Calculated properties

| compound | space group | method | energy of formation [eV per atom] |
|---|---|---|---|
| Mo2Ge | P-3m1 | LDA | 0.1 |